Calculated properties

| Compound | System | Functional | tin–nitrogen bond distance for the ammine ligand [Å] | Shortest Sn–O(water) distance [Å] | d_max(Sn–OH2) [Å] |
|---|---|---|---|---|---|
| Sn(NH₃)₂(H₂O)₂²⁺ (aq) | distorted seesaw, singlet | B3LYP-D4/C-PCM with no outer waters | 2.311 | 2.481 | 2.503 |